At the r2SCAN+rVV10 level, a free-standing (111) slab of polar orthorhombic (Pca21) ZrO2 with 5 cation layers (polar along c, each face carrying 2 NH in place of 2 O per 46 Å²) (remark: not checked against measurements) shows a separation of cation layers 1 and 2 (layer 1 at the face with positive polarization charge) of 2.972 Å, a separation of cation layers 2 and 3 (layer 1 at the face with positive polarization charge) of 2.986 Å, a separation of cation layers 3 and 4 (layer 1 at the face with positive polarization charge) of 2.988 Å and a separation of cation layers 4 and 5 (layer 1 at the face with positive polarization charge) of 2.911 Å.

At the DFT-PBEsol level, SrTiO3 (perovskite, 4 f.u. cell, 1 La in place of Sr, 1 Al in place of Ti) (lowest arrangement found, (111) film at +2% biaxial strain, space group P1, pseudocubic axes a ≤ b ≤ c) (remark: the same calculation in PBEsol on the r2SCAN+rVV10 structure missed its lab check; for one orientation of the dopants) shows a clamped-ion permittivity ε∞,a of 5.62, a high-frequency dielectric constant along b of 5.66 and a c-axis electronic dielectric constant of 5.71.

At the r2SCAN ΔSCF level, a Zn atom (neighbours O at 1.87, 1.92 and 2.01 Å; H at 1.65 Å; nearest metal Zn at 2.87 Å; 1.65 Å from the defect) at an O vacancy holding two H (charge 0; as two H on metals; the missing O was bonded to 2 In, 1 Ga and 1 Zn; nearest metals Ga at 1.7 Å, Zn at 2.0 Å, In at 2.2 Å, In at 2.6 Å and Zn at 3.3 Å) in amorphous InGaZnO4 (cooled at 3 K/ps) (remark: not checked against measurements; a learned potential made the glass) shows a Zn 2p core-level shift (CLS) from the mean Zn binding energy in the pristine film of 0.20 eV.

At the r2SCAN+rVV10 level, a Br atom (bonded to Hf, and to 3 Ru of the surface; one of 2 alike) of intact adsorbed HfBr4 on Ru(0001), with a quarter layer of O in hcp hollows (2×2) (coverage 0.99 per nm²) (remark: partly dissociated, with a bond stretched by over 18%; a bond of the surface opens) shows a bonded Br–Hf distance of 2.93 Å, a minimum Br–Ru bond distance to the substrate of 2.60 Å, a length of the longest bond from bromine to surface ruthenium of 2.84 Å and a z coordinate relative to the highest non-hydrogen atom of the slab without adsorbate of 1.1 Å.

According to RPBE on rescaled PBEsol geometries, the (322) surface of Mo (space group Im-3m) (unreconstructed, vicinal to (211)) (remark: not checked against measurements) has an electron work function of 3.81 eV. In the lab, Mo (bcc, Im-3m) shows a work function of 4.6 eV.

According to RPBE//r2SCAN+rVV10, the reaction F* + H* → HF(g) (recombinative desorption) at two bonded surface atoms (Ge-F and Ge-H) on otherwise hydrogen-terminated Si(110) surface (surface supercell of 1.25 nm²) (remark: r2SCAN+rVV10 missed its lab check on barriers) has a forward reaction barrier, Ea,fwd of 1.98 eV and an Ea,rev (from adsorbed products) of 0.66 eV.

According to HSE06 on r2SCAN geometries, a Ga atom (neighbours O at 1.81, 1.81 and 1.89 Å; nearest metal Zn at 3.01 Å; 1.77 Å from the defect) with the most spin in its sphere at an O vacancy (charge +1; the missing O was bonded to 1 In, 1 Ga and 1 Zn; nearest metals Ga at 1.8 Å, Zn at 1.9 Å, In at 2.4 Å, Zn at 3.3 Å and Zn at 3.4 Å) in amorphous phase of In-Ga-Zn-O with 2:1:2 cation stoichiometry (remark: not checked against measurements; a learned potential made the glass; this method's Ga and In couplings were 30 to 70% too small in two measured radicals; the isotropic part lacks core polarization; this form is never the stable one in HSE06) has a ⁶⁹Ga Fermi-contact hyperfine constant of 758 MHz, a principal hyperfine parameter Aii(⁶⁹Ga), smallest by absolute value of 704 MHz, an intermediate-magnitude principal value of the ⁶⁹Ga hyperfine tensor of 708 MHz and a gallium-69 principal hyperfine parameter A of largest magnitude of 860 MHz.

At the transition-state theory on optB88-vdW//r2SCAN+rVV10 level, the reaction O-H* + MoO2Cl2 → O-MoO2Cl* + HCl at a full inhibitor layer of trimethoxy(propyl)silane (bound by Si(nPr)(OMe)3 + H* → SiC5H13O2* + CH4O; 2.5 per nm²), less one molecule per cell, on a-HfO2 with a surface OH coverage of 6.7 per nm² (supercell area 1.19 nm², p_gas = 10 Pa) (remark: not checked against measurements; an unconfirmed saddle; one patch of a glass that a learned potential made; the separated products may be too high; with estimated vibrations) shows a log10 of the net rate per site in s⁻¹ at 250 °C, for this reaction in the absence of competing ones of 4.2, a log10 of the net rate per site in s⁻¹ at 400 °C, for this reaction in the absence of competing ones of 4.2 and a log10 of the net rate per site in s⁻¹ at 550 °C, for this reaction in the absence of competing ones of 4.1.

At the optB88-vdW//rev-vdW-DF2 level, the formation of F* and Si* from SiF* on Si-terminated TiSi2(111) (Strukturbericht C54) (remark: the same calculation in rev-vdW-DF2 missed its lab check; the surface itself rearranges) shows an energy barrier for the surface reaction from the adsorbed initial state of 0.89 eV.

At the r2SCAN+rVV10 level, t-Hf0.5Zr0.5O2 (P42/nmc) (epitaxially strained to the (001) plane of the polar phase at -1% biaxial strain, in its own lowest-energy orientation, single Hf16Zr16O64 SQS) shows an ECN(Hf) of 6.6, an average length of bonds to Hf of 2.135 Å, an ECN(Zr) of 6.7, an average length of bonds to Zr of 2.148 Å, an ECN(O) of 3.3 and an average length of bonds to O of 2.142 Å.

According to binary-encounter-Bethe (BEB) theory on Hartree-Fock orbitals with an ωB97M-V threshold, gaseous SbO2 (name: antimony dioxide) (remark: not checked against measurements) has an electron-impact ionization rate constant (Maxwellian EEDF, Te = 2 eV) of 1.1e-16 m³/s, an electron-impact ionization rate constant (Maxwellian EEDF, Te = 3 eV) of 9.6e-16 m³/s, an electron-impact ionization rate constant (Maxwellian EEDF, Te = 5 eV) of 6.8e-15 m³/s and an electron-impact ionization rate constant (Maxwellian EEDF, Te = 10 eV) of 3.8e-14 m³/s.

At the r2SCAN-D4/SMD//B3LYP-D4 level, Si-O cleavage by aqueous HF/H3PO4 in a Si(OH)2F-OSiH3 cluster representing SiO2 (3 extra explicit H2O, [preassociated etchant] = 1 M, associative mechanism) (remark: this method missed its lab check; in ωB97M-V/SMD it lies below a neighboring minimum, so is no barrier from that side) shows a ΔG(TS3, Si–O cleavage) vs. separated reactants at 25 °C of 24.3 kJ mol⁻¹.

At the r2SCAN+rVV10 level, wurtzite AlN doped with Mg on 12.5% of cation sites and charge-compensated by vacancies on 4.17% of the N sites (fully relaxed Al42Mg6N46 supercell, one special quasi-random structure) shows an ECN(Al) of 3.9, an average length of bonds to Al of 1.889 Å, an ECN(Mg) of 3.2, an average length of bonds to Mg of 1.994 Å, an ECN(N) of 3.9 and an average length of bonds to N of 1.897 Å.

At the harmonic transition-state theory on optB88-vdW//rev-vdW-DF2 level, SiClI2(a) → SiClI(a) + I(a) on the Si-terminated (112) face of the tetragonal polymorph of MoSi2 (remark: the same calculation in rev-vdW-DF2 missed its lab check on barriers) shows a log10(k1/s⁻¹), forward step, T = 200 °C of 12.0, a log10(k1/s⁻¹), forward step, T = 300 °C of 12.0, a log10(k1/s⁻¹), forward step, T = 400 °C of 12.1 and a log10(k_rev/s⁻¹) at 300 °C, per site at unit coverages of 7.9.

According to rev-vdW-DF2, CH3N(C)CH2CH2N(CH)CH3 on the Al/Co-terminated (110) surface of CoAl (remark: this method missed its lab check) has a formation energy (gas-phase references: CH4, NH3, H2) of 5.18 eV.

According to r2SCAN+rVV10, the reaction O-[C4H12NSi]* + HfCp2Me2 → O-Hf(C5H5)2Me* + [C4H12NSi]Me (HfCp2Me2 = bis(cyclopentadienyl)dimethylhafnium) at a full inhibitor layer of bis(dimethylamino)dimethylsilane (bound by SiMe2(NMe2)2 + H* → SiC4H12N* + C2H7N; 2.1 per nm²) on amorphous SiO2 with 4.1 OH per nm² (1.45 nm² cell) (remark: not checked against measurements; one patch of a glass that a learned potential made; the slab has a lower form) has a final-state energy with products adsorbed, relative to reactants at infinite separation of -0.92 eV and an overall energy change of reaction from isolated reactants to isolated products of -0.33 eV.

At the rev-vdW-DF2 level, AlCl2F* → AlClF* + Cl* on the Al-terminated Al3Ta(110) surface shows an aluminum-chlorine distance in the activated complex (bond being broken) of 5.10 Å, an imaginary frequency of the transition state (magnitude, rigid slab) of 23 cm^-1, a net atomic Bader charges summed over the adsorbate in the transition state of -1.25 e and a zero-point vibrational energy correction to the forward reaction barrier of -0.01 eV.

At the DFT-r2SCAN level, interstitial O in 4H-SiC (space group P63mc) (4H polytype, charge -2, C3v symmetry, atom: the defect's O, with 4 Si as neighbours) (remark: further local modes may be missing) shows a largest eigenvalue of the on-site force-constant matrix (all other atoms held fixed) of 26.3 eV/Å², a middle eigenvalue of the on-site force-constant matrix with all other atoms held fixed of 23.0 eV/Å² and a smallest eigenvalue of the on-site force-constant matrix with all other atoms held fixed of 22.8 eV/Å².

At the DFT-r2SCAN level, slip along [001] on the (010) plane of HfSi2 (space group Cmcm) (slip cut through an interlayer gap of 1.55 Å, lattice constants b > a > c) (remark: not checked against measurements) shows an unstable stacking fault energy γ_usf with relaxation only normal to the slip plane of 1970 mJ/m², a fractional slip displacement at the energy maximum, relaxed only along the plane normal of 0.4 and a maximum restoring stress, relaxation along the plane normal only of 25.47 GPa.

According to ωB97M-V//ωB97X-D3(BJ), dissociative electron attachment to gas-phase CrH2 yielding H⁻ and CrH (remark: not checked against measurements) has a 0 K thermochemical threshold energy of 1.38 eV.

According to ωB97M-V//r2SCAN+rVV10, the reaction Li* + F* + HCOOH(g) → Li vacancy + Li(HCOO)(g) + HF(g) at a top Li atom (originally bonded to 5 F) on (100) LiF surface (cell area 1.18 nm²) (remark: r2SCAN+rVV10 missed its lab check on which materials etch) has a ΔE_rxn per atom removed (overall reaction) of 3.65 eV.

According to r2SCAN-D4//ωB97X-D3(BJ), the gas-phase dissociative electron attachment e⁻ + HtBu-amd → tBu-amd⁻ + H (parent molecule: N,N'-di-tert-butylacetamidine) (remark: not checked against measurements) has a 0 K thermochemical threshold energy of 2.09 eV.

At the PBEsol on r2SCAN geometries level, the model's 24 O atoms bonded to two Zr and one Hf in the orthorhombic Hf0.5Zr0.5O2 in a stack of orthorhombic Hf0.5Zr0.5O2 capacitor with TiN(111) electrodes (remark: atoms' shifts narrowly missed their lab check; one small model of the interface; the stack's own moments are left out; the shift's zero is unsure by a few tenths of an eV) shows a mean initial-state O 1s binding-energy shift (relative to the mean line 3 to 5.5 Å from the metal in the orthorhombic Hf0.5Zr0.5O2) of -0.38 eV, a lowest initial-state O 1s binding-energy shift (relative to the mean line 3 to 5.5 Å from the metal in the orthorhombic Hf0.5Zr0.5O2) of -0.54 eV and a highest initial-state O 1s binding-energy shift (relative to the mean line 3 to 5.5 Å from the metal in the orthorhombic Hf0.5Zr0.5O2) of -0.22 eV.

According to rev-vdW-DF2, an adlayer of atomic H on Si/Ti-terminated Ti5Si3(0001) (1.44 nm² cell) (remark: not checked against measurements; lies above a mixture of thinner and denser layers in rev-vdW-DF2) has a ΔEf per adsorbate at 8.3 nm^-2 vs. H2(g), mean of -0.58 eV and a ΔEf per adsorbate at 12.5 nm^-2 vs. H2(g), mean of -0.44 eV.